First-principles data

* LaPt4Al (Cmmm): r²SCAN (remark: metallic, and in good metals electrons carry most of the heat) Pugh's ductility index (B/G) 2.97, compressional wave velocity 4.18 km s⁻¹, shear wave velocity 2.02 km s⁻¹, Debye velocity 2.27 km s⁻¹, Debye temp. 256 K, minimum lattice thermal conductivity κ_min 0.66 W/(m·K)
* monoclinic Ba3AsS (P2_1/m): r²SCAN+rVV10 (remark: metallic, and in good metals electrons carry most of the heat) Pugh's ductility index (B/G) 1.98, compressional wave velocity 3.40 km s⁻¹, shear wave velocity 1.87 km s⁻¹, Debye velocity 2.08 km s⁻¹, Debye temp. 183 K, minimum lattice thermal conductivity κ_min 0.35 W/(m·K)
* tetragonal Al4ThC4 (I4/m): r²SCAN Pugh's ductility index (B/G) 1.52, compressional wave velocity 7.52 km s⁻¹, shear wave velocity 4.45 km s⁻¹, Debye velocity 4.93 km s⁻¹, Debye temp. 632 K, minimum lattice thermal conductivity κ_min 1.7 W/(m·K)
* hexagonal InZrHfC (P-6m2): r²SCAN (remark: metallic, and in good metals electrons carry most of the heat) Pugh's ductility index (B/G) 1.40, compressional wave velocity 5.32 km s⁻¹, shear wave velocity 3.22 km s⁻¹, Debye velocity 3.56 km s⁻¹, Debye temp. 405 K, minimum lattice thermal conductivity κ_min 0.95 W/(m·K)
* trigonal MoWSe2S2 (P-3m1): r²SCAN+rVV10 Pugh's ductility index (B/G) 1.42, compressional wave velocity 3.86 km s⁻¹, shear wave velocity 2.33 km s⁻¹, Debye velocity 2.58 km s⁻¹, Debye temp. 286 K, minimum lattice thermal conductivity κ_min 0.66 W/(m·K)
* monoclinic ZnGeO3 (C2/c): r²SCAN Pugh's ductility index (B/G) 2.11, compressional wave velocity 5.52 km s⁻¹, shear wave velocity 2.98 km s⁻¹, Debye velocity 3.32 km s⁻¹, Debye temp. 442 K, minimum lattice thermal conductivity κ_min 1.3 W/(m·K)
* tetragonal InZn3Ba4 (I4/mmm): r²SCAN (remark: metallic, and in good metals electrons carry most of the heat) Pugh's ductility index (B/G) 1.49, compressional wave velocity 2.95 km s⁻¹, shear wave velocity 1.75 km s⁻¹, Debye velocity 1.94 km s⁻¹, Debye temp. 176 K, minimum lattice thermal conductivity κ_min 0.33 W/(m·K)
* rhombohedral Ir2La3 (R-3): r²SCAN (remark: metallic, and in good metals electrons carry most of the heat) Pugh's ductility index (B/G) 4.74, compressional wave velocity 2.96 km s⁻¹, shear wave velocity 1.20 km s⁻¹, Debye velocity 1.36 km s⁻¹, Debye temp. 135 K, minimum lattice thermal conductivity κ_min 0.33 W/(m·K)
* rhombohedral BiSr3O6 (R-3): r²SCAN (remark: metallic, and in good metals electrons carry most of the heat) Pugh's ductility index (B/G) 3.28, compressional wave velocity 4.68 km s⁻¹, shear wave velocity 2.18 km s⁻¹, Debye velocity 2.45 km s⁻¹, Debye temp. 281 K, minimum lattice thermal conductivity κ_min 0.75 W/(m·K)
* antiperovskite AlTb3C: r²SCAN (remark: metallic, and in good metals electrons carry most of the heat) Pugh's ductility index (B/G) 1.25, compressional wave velocity 4.82 km s⁻¹, shear wave velocity 3.00 km s⁻¹, Debye velocity 3.31 km s⁻¹, Debye temp. 343 K, minimum lattice thermal conductivity κ_min 0.73 W/(m·K)
* Y3Ru2Zn4 (C2/m): r²SCAN (remark: metallic, and in good metals electrons carry most of the heat) Pugh's ductility index (B/G) 2.76, compressional wave velocity 4.32 km s⁻¹, shear wave velocity 2.14 km s⁻¹, Debye velocity 2.40 km s⁻¹, Debye temp. 266 K, minimum lattice thermal conductivity κ_min 0.66 W/(m·K)
* orthorhombic CrMoAs2 (Pmc2_1): r²SCAN (remark: metallic, and in good metals electrons carry most of the heat) Pugh's ductility index (B/G) 1.39, compressional wave velocity 5.33 km s⁻¹, shear wave velocity 3.23 km s⁻¹, Debye velocity 3.57 km s⁻¹, Debye temp. 419 K, minimum lattice thermal conductivity κ_min 1.0 W/(m·K)